{"compound": "ω-niobium metal", "method": "r²SCAN", "absorption cross section per unit volume of a small sphere in water from 400 to 700 nm [μm²/μm³]": 11, "absorption cross section per unit volume of a small sphere in water from 700 to 1350 nm [μm²/μm³]": 2.9}
{"compound": "Zr6PdZn", "space_group": "I4/mmm", "method": "r²SCAN", "enthalpy of formation [eV/atom]": -0.2}
{"compound": "ordered Sr₀.₂₅Ca₀.₇₅Si", "space_group": "Pmm2", "method": "r²SCAN", "⟨ε2^inter⟩ (800–2500 nm)": 7.9}
{"compound": "Co1 La1 S3", "space_group": "Pnma", "method": "r²SCAN", "La-site Vzz [×10²¹ V/m²]": -5.00, "La-site field-gradient asymmetry parameter": 0.55, "absolute value of the nuclear quadrupole coupling constant of lanthanum [MHz]": 24.9, "highest La NQR frequency [MHz]": 5.16, "Co-site Vzz [×10²¹ V/m²]": -2.73, "Co-site field-gradient asymmetry parameter": 0.73}
{"compound": "Ag1 Se1 Sn1 Te1", "space_group": "R3̄m", "method": "r²SCAN+rVV10", "absorption cross section per unit volume of a small sphere in water from 400 to 700 nm [μm²/μm³]": 11, "absorption cross section per unit volume of a small sphere in water from 700 to 1350 nm [μm²/μm³]": 7.8}
{"compound": "Ga2 Pd2 Y1 Zn1", "space_group": "P3̄m1", "method": "r²SCAN", "⟨q_Bader⟩(Y) [e]": 1.72, "⟨q_Bader⟩(Pd) [e]": -0.89, "⟨q_Bader⟩(Zn) [e]": 0.34, "⟨q_Bader⟩(Ga) [e]": -0.14}
{"compound": "ordered MgIn₀.₅Ga₀.₅", "space_group": "P4/mmm", "method": "r²SCAN", "average volume of magnesium atoms by Bader partitioning [Å3]": 7.4, "average volume of indium atoms by Bader partitioning [Å3]": 35.0, "average volume of gallium atoms by Bader partitioning [Å3]": 32.7}
{"compound": "Co5 Fe1 Ga2", "space_group": "I4/mmm", "method": "r²SCAN", "nearest-neighbour spacing d(Co–Co) [angstrom]": 2.43, "shortest Fe–Co distance [angstrom]": 2.43, "shortest Co–Ga distance [angstrom]": 2.51}
{"compound": "gadolinium bismuthide", "space_group": "Fm3̄m", "method": "HSE06", "calculated band gap [eV]": 0.0}
{"compound": "F1 O2 Se1 Tl1", "space_group": "P2₁/m", "method": "r²SCAN+rVV10", "hole effective mass mh* at 4° to the [101̄] axis [mₑ]": 1.1, "b-axis hole effective mass [mₑ]": 2.5, "hole effective mass at 23° from the normal to the bc plane [mₑ]": 2.9}
{"compound": "SrBe2(PO4)2", "space_group": "P21/c", "method": "r²SCAN", "shortest P–O distance [angstrom]": 1.52, "shortest Be–O distance [angstrom]": 1.59, "shortest Sr–O distance [angstrom]": 2.56}
{"compound": "In2 Y1 Zr1", "space_group": "P4/mmm", "method": "r²SCAN", "In-site Vzz [×10²¹ V/m²]": -14.5, "In-site field-gradient asymmetry parameter": 0.00, "absolute value of the nuclear quadrupole coupling constant of indium [MHz]": 272, "highest In NQR frequency [MHz]": 45.3}